At the DFT (PBEsol) level, RhNiAl2 intermetallic [P4/mmm, #123] shows a formation energy of -0.87 eV/atom.
At the DFT (PBEsol) level, N incorporated on the O sublattice (site 4 of 4) in ordered CuIn0.5Al0.5O2 [P-6m2, #187] (12.5% N substitution) shows a computed gap between filled and empty levels of 0.000 eV.
At the rSCAN level, In6N5P [P3m1, #156] shows a density of states within about 0.4 eV of the Fermi level of 0.057 states/eV per atom.
At the DFT (LDA) level, a nanosheet of hafnium zirconium sulfide Hf2ZrS6 [C2/m, #12] (2 ML) shows an electron affinity of 5.59 eV.
According to r2SCAN+D3(BJ), ordered Al0.5In0.5Se [P1, #1] (remark: doubtful: the cell and its end members may not have kept one structure) has an energy of mixing from InSe and AlSe in the C2/m structure of -14.07 meV/atom.
According to rSCAN, TaB2 (tantalum diboride) [Cmmm, #65] has a density of states within about 0.4 eV of the Fermi level of 0.313 states/eV per atom.
At the optB88-vdW level, 1T-tantalum diselenide [P-3m1, #164] ((0001) biaxial strain, ε_∥ = -3%) shows a density of states within about 0.4 eV of the Fermi level of 0.459 states/eV per atom.
At the DFT (PBEsol) level, a (001) slab of FeB (iron monoboride) [Pnma, #62] (slab thickness = 5.9 Å) shows a density of states within about 0.2 eV of the Fermi level of 0.609 states/eV per atom, a spin polarisation near the Fermi level of -51.36 % and a largest spin moment on one atom of 1.894 μB.
At the DFT (LDA) level, a slab model of the (001) surface of ScAg2 intermetallic (approximately 14 Å thick, with Cu on the outermost Ag sites) shows a computed band gap of 0.00 eV.
At the CHGNet 0.3.0 (machine-learned potential) level, HfZrO4 [P21/c] shows a volume of 13.0 Å³/atom.
At the BLYP level, Sc3In2Ga3BAl3N12 [P3, #143] (remark: doubtful: it includes the strain energy of another functional's geometry) shows a formation energy of -1.05 eV/atom.
At the DFT (PBE) level, the (101) surface of collapsed tetragonal CaFe2As2 [I4/mmm] (7.3 Å film) (remark: doubtful: it includes the strain energy of another functional's geometry) shows a surface energy of 1.53 J/m2.
According to rSCAN, C incorporated on the N sublattice in willemite-II silicon nitride (site fraction 1/16) (remark: doubtful: it includes the strain energy of another functional's geometry) has a substitution energy of 3.23 eV.
At the PBE+D4 level, a (11-20) slab of ordered NaCl0.5Br0.5 [R-3m, #166] (slab thickness = 11.9 Å) shows an ionization potential of 6.05 eV.
At the DFT (r2SCAN) level, Al2In4P2As3Sb [P1] shows a density of 4.815 g/cm³, a mean distance to the nearest neighbour of 2.494 Å, a lattice constant a of 6.909 Å, a lattice constant b of 7.280 Å, a lattice constant c of 7.288 Å and a mean distance from Al to its 4 nearest neighbours of 2.457 Å.
According to DFT (PBE), a (100) slab of ordered Ga0.5Al0.5N [Pmn2_1, #31] (slab thickness = 6.3 Å) has an electron affinity of 3.63 eV.
According to DFT (r2SCAN), a (001) slab of rutile hafnium oxide (slab thickness = 8.0 Å) has a mean distance to the nearest neighbour of 1.989 Å, a distance between the film's outermost nuclei of 6.363 Å and a shortest distance between two atoms of 1.938 Å.
According to DFT (LDA), a neutral P-on-As antisite defect (site 2 of 3) in ordered AlAs0.5P0.5 [P3m1, #156] (48-site supercell, all Δμ = 0 relative to the elemental phases) (remark: doubtful) has a formation energy of -0.29 eV.
At the DFT (PBE) level, a (001) slab of VF2 (vanadium(II) fluoride) [P4_2/mnm, #136] (slab thickness = 8.2 Å) shows a computed band gap of 0.00 eV.
According to PBE0@PBE, the (11-20) surface of RbKCl2 [R-3m] (4.5 Å film) has an electron affinity of 0.88 eV.
According to DFT (PBE), the yttrium scandium indium nitride YScInN3 [P3m1, #156] has a lattice constant a of 3.354 Å, a lattice constant c of 8.038 Å, a density of 6.166 g/cm³, a mean distance to the nearest neighbour of 2.329 Å and a shortest distance between two atoms of 2.273 Å.
According to PET-OMat-S (machine-learned potential), Ag3LiCd2 [P-3m1] has a volume of 18.6 Å³/atom.
According to r2SCAN+rVV10, BP (boron phosphide) [P6_3/mmc, #194] has a lattice constant a of 3.202 Å and a lattice constant c of 7.333 Å.
At the DFT (LDA) level, a (001) slab of stishovite (silica) (slab thickness = 12.1 Å) shows an ionization potential of 6.92 eV. In experiments on SiO2 (amorphous), the ionisation energy is 9.4 eV.